First-principles data

rev-vdW-DF2 gives SiHCl3* → SiCl3* + H* on Si-terminated PtSi(011) (b < a < c) with 17.7 Pt nm⁻² preadsorbed (simulation cell of 1.58 nm² in the surface plane) (remark: this method missed its lab check on clean surfaces' barriers; the saddle is mainly another motion than the bond's breaking) a transition-state energy referenced to the vapour-phase reactant of -0.63 eV. r²SCAN ΔSCF on r²SCAN+rVV10 geometries gives a C atom (bonded to 2 O, and to O and Zr of the surface) of intact adsorbed CO2 on OH-terminated m-ZrO2(-111) (4.5 bridging OH nm⁻²) (adsorbed at an areal density of 0.75/nm²) (remark: not checked against measurements; a bond of the surface opens; less sure, as electrons probably drifted into a level that the hole pulls down) a C 1s CLS relative to C coordinated to 2 O in an isolated CO2 molecule of -3.23 eV and a screening term in ΔE_B(C 1s) relative to C bound to 2 O in CO2(g) of -2.93 eV. PBEsol predicts that the (10-15)/[1-210] symmetric tilt GB in hcp Ru (tension along z (GB normal) at 0 K, ε_xx = ε_yy = 0, 60-site bicrystal, min. width 2.7 Å, inter-GB distance 12 Å, ENCUT = 450 eV, ε_zz referred to the pure bicrystal length, σ_zz > 0 for tension) (remark: not fully relaxed) has a normal stress σ_n (ε = 10.5%) of 17.7 GPa, a normal stress σ_n (ε = 12%) of 20.1 GPa, a normal stress σ_n (ε = 15%) of 17.8 GPa and a normal stress σ_n (ε = 18%) of 19.5 GPa. r2SCAN gives Ru on the Ni site at the (101) twin boundary in MnP-type NiSi (Γ = 1/1.01 atoms/nm²) (remark: not checked against measurements) an E_seg at the most stable segregation site, relative to a substitutional site in bulk NiSi (negative if bound) of 0.12 eV. transition-state theory on r²SCAN+rVV10 gives one HCl molecule in normal-density SiO2 continuous random network generated by bond switching (at one cell's bottleneck, in a ring of 7 Si and 7 O atoms, centred 2.13 Å from the nearest atom of the undisturbed glass, closest contact H to O 1.65 Å) (remark: not checked against measurements; the glass is a bond-switching model; uncertain by an order of magnitude or more; a real film may be far more permeable) a common logarithm of that cell's permeation coefficient in mol/(m s Pa) for a dilute gas at 200 °C of -31.2, a common logarithm of that cell's permeation coefficient in mol/(m s Pa) for a dilute gas at 400 °C of -26.6 and a common logarithm of that cell's permeation coefficient in mol/(m s Pa) for a dilute gas at 900 °C of -21.8. r²SCAN+rVV10 on rescaled rev-vdW-DF2 geometries gives F at a subsurface interstitial site of the CsCl-structured RuSi(110) surface terminated by both Ru and Si (weakest-bound of 7 F_ads per cell (9.6 nm⁻²) taken to its lowest-energy F_sub site ≤ 2.15 Å deep, the rest remaining F_ads) (remark: the same calculation in rev-vdW-DF2 missed its lab check on pure metals; a host atom moved far off its site; metastable, as a structure with a displaced host atom lies over 1 eV lower; reference state: metastable, as a structure with another adatom moved lies lower) an energy relative to the F adatom of 4.02 eV. harmonic transition-state theory on rev-vdW-DF2 predicts that the reaction Mo(CH2CHCH2)Cp(CO)2* → Mo(cyclo[CCHCHCHCH])(CH2CHCH2)(CO)2* + H* on Mo(321) precovered with 1.8 CH2CHCH2 per nm² (1.67 nm² cell) (remark: this method missed its lab check on clean surfaces' barriers; the layer rearranges into a higher form than its reference, and a lower one may exist; an adsorbate's ring lies on the surface, and has nearly left its metal; the search may have missed a lower arrangement of the layer; may be too fast, as any rise to the separated fragments isn't counted) has a log10(k_f/s⁻¹) at 200 °C of 4.6, a log10(k_f/s⁻¹) at 300 °C of 6.1 and a log10(k_f/s⁻¹) at 400 °C of 7.2. r2SCAN predicts that the gallium–hydrogen complex (Ga_{Sb}–H_{i}) in zinc-blende GaSb (charge -1, Cs but nearly C3v symmetry, local vibrational mode: the 5th highest of 5) has a harmonic wavenumber of 270 1/cm. rev-vdW-DF2 predicts that the reaction C2H6* → C2H5* + H* on Al/Cu-terminated θ-CuAl2(101) (remark: this method missed its lab check) has an E_a from the adsorbed reactant of 1.56 eV and a transition-state energy referenced to the vapour-phase reactant of 1.36 eV. RPBE on r²SCAN geometries predicts that a beryllium substitutional on silicon (BeSi) in CoSi2 (space group Fm-3m) (chemical-potential range limited by precipitation of the pure elements or by vacancies forming spontaneously, without other compounds as competing phases) (remark: not checked against measurements) has a Be impurity formation energy in the Co-rich limit, referenced to bulk Be of 0.31 eV and a Be impurity formation energy in the Si-rich limit, referenced to bulk Be of 0.93 eV. PBEsol (partly with r²SCAN force constants) + T-matrix gives interstitial B in zinc-blende GaAs (space group F-43m) (charge -1) (remark: not checked against measurements; the defect's scattering is probably a little low; a charged defect's resonance can depend on the cell's size; from a small supercell, whose images affect the defect strongly) a lowest resonance frequency of phonon scattering from scattering phase shifts, sharp and broad resonances alike of 1.3 THz. rev-vdW-DF2 with spin-orbit coupling gives a bilayer of GaSe-type Ga2SeTe (Se-Ga-Ga-Te from the bottom) on ZrSe2 in AbC BccB stacking (atomic planes listed from the bottom, A/B/C for anions, layers strained to share one in-plane unit cell) (remark: not checked against measurements; rough, as the gap is nearly or fully closed) a VB edge position at Γ relative to E_vac on the upper side of -4.665 eV, a fraction of the VBM probability density in layer 1 from the bottom of 0.00 %, a fraction of the VBM probability density in layer 2 from the bottom of 100 %, an E_C(M) − E_vac,top of -4.690 eV, a share of the CBM partial charge density in layer 1 from the bottom of 98 % and a share of the CBM partial charge density in layer 2 from the bottom of 2 %. harmonic transition-state theory on r²SCAN+rVV10//rev-vdW-DF2 gives the reaction Ir(cod)(Cp)* + O* → Ir(cyclo[CCH2CH2CHCHCH2CH2CH])(Cp)* + OH* on Ir(211) precovered with 7.7 O per nm² (1.82 nm² cell, cod: 1,5-cyclooctadiene) (remark: the same calculation in rev-vdW-DF2 missed its lab check on clean surfaces' barriers; may be too fast, as any rise to the separated fragments isn't counted) a log10(k_f/s⁻¹) at 200 °C, per site at unit coverages of 4.0, a log10(k_f/s⁻¹) at 300 °C, per site at unit coverages of 5.7 and a log10(k_f/s⁻¹) at 400 °C, per site at unit coverages of 6.8. r²SCAN+rVV10 predicts that GaN:Zn,Hf (8.33 and 8.33 cat%, respectively), layered hexagonal structure with the layers fixed flat (on a wurtzite-phase (0001) template at 0% epitaxial strain, single quasirandom Ga40Zn4Hf4N48 supercell) has an average Bader charge per Ga atom of 1.69 e, an average Bader charge per Zn atom of 1.11 e, an average Bader charge per Hf atom of 2.36 e and an average Bader charge per N atom of -1.70 e. B3LYP-D4/C-PCM gives the first transition state in the aqueous cleavage of the Ge-Ge bond of Ge(OH)2F-GeH3 (a cluster model of germanium) by HF2⁻ (3 further explicit waters, etchant at 1 mol/L, associative path; at this point: Ge-F forms) (remark: the vibrations don't confirm a saddle) a length of the Ge–Ge bond to the leaving group of 2.433 angstrom, an imaginary frequency magnitude of 26 1/cm, a r(Ge–F, forming) of 2.585 angstrom and an angle between the incoming and leaving groups at the reaction center of 80 degrees. HISS predicts that the carbon–hydrogen complex (C_{O}–H_{i}) in ordered Hf0.5Zr0.5O2 (space group Pc) (on the O sublattice with 2 Hf and 1 Zr neighbours, average bond length 2.11 Å, total magnetization 1 μB for q = 0 and 0 μB for q = -1, in a metastable structure at q = -1) (remark: one charge is never the lowest (negative U); this method missed its lab check) has a (0/-1) defect level above the top of the valence band of 3.46 eV and a (0/-1) defect level below the bottom of the conduction band of 3.04 eV. r2SCAN gives the Cu-for-Mo substitution at the coincidence interface of Si-terminated 3C-SiC(111) on tetragonal MoSi2(110) (on the most open Mo position, 1 solute per 0.71 nm², 4:9 surface-cell ratio, 0.1° in-plane rotation, SiC under -2% and -2.3% strain) (remark: not checked against measurements; an idealized interface, with no sites tried inside the SiC) a solute binding energy relative to a substitutional site in bulk MoSi2, negative if bound of -2.15 eV. PBEsol predicts that P at the Ru(0001)/N-terminated WC-type TaN(0001) coincidence interface (one solute per 1.01 nm² of interface, lattice-matched at 16:13 surface cells with a 13.9° twist, mismatch strain of 2.2% and 2.2% taken up by TaN) (remark: the same calculation in r2SCAN missed its lab check; an idealized interface, with no sites tried inside the TaN; the fracture surfaces are metastable) has a Rice-Wang strengthening energy per solute atom (positive = strengthening, negative = embrittling), solute remaining on the Ru surface of -1.57 eV. harmonic transition-state theory on RPBE//rev-vdW-DF2 gives the reaction Ni(tmeda)Cl* + AlH(CH3)2Cl* → NiH(tmeda)Cl* + Al(CH3)2Cl* on Al-terminated NiAl(100) (tmeda: tetramethylethylenediamine) (remark: a bond is so stretched that an adsorbate may be little more than its pieces; the barrier may be far too high, as the path may not begin at the reactant's lowest pose; no saddle, as the path falls straight to the products) a log10(k_f/s⁻¹) at 200 °C, per site at unit coverages of 3.1, a log10(k_f/s⁻¹) at 300 °C, per site at unit coverages of 4.6 and a log10(k_f/s⁻¹) at 400 °C, per site at unit coverages of 5.7. HSE06 gives oxygen interstitial (O_i) in amorphous In-Zn oxide with In:Zn = 5:1 (at a site where it relaxes in charge state 0 to a peroxide ion, with O–In bonds of 2.19, 2.20 and 2.64 Å on one O and 2.13 and 2.29 Å on the other) (remark: a learned potential made the glass; not checked against measurements, and a related check on crystals missed; a single hole may be bound too weakly; one site in one model; includes a lasting rearrangement of the glass; a lower form of another sort isn't counted) a (0/-1) defect level below the bottom of the conduction band of 0.10 eV and a (0/-1) defect level above the top of the valence band of 1.81 eV. r²SCAN + transition-state theory gives hydrogen interstitial (H_i) in amorphous In-Zn oxide with In:Zn = 1:5 (remark: a learned potential made the glass; the activation energy is too high, to judge by measurements) a standard deviation across samples of the Arrhenius activation energy of defect diffusion, charge state +1, 100 to 400 °C of 0.13 eV. r2SCAN gives Re on Zr's site in amorphous Ru50Zr50 (mean over sites) (remark: this method missed its lab check; a learned potential made the glass; only 1 site gave a value; sites were chosen for an easy hop of the host's atom) a ΔQ relative to Zr self-diffusion (ΔE_m − E_b, vacancy mechanism, E_b > 0 for attraction) of 0.54 eV. rev-vdW-DF2 gives CH4 adsorbed on Al-terminated Al3Ti(110) precovered with 8.6 CH3 per nm² (1.4 nm² cell) (remark: the surface itself rearranges; the layer rearranges into a lower form than its reference; an adsorbed state may be short-lived; the layer has a lower arrangement that the search missed; the layer is metastable) a C–H bond length in the adsorbate of 1.10 angstrom. ωB97X-D3(BJ) gives gaseous VO(OEt)3⁻ (doublet, anion of: triethoxooxovanadium) a ZPE of 5.815 eV.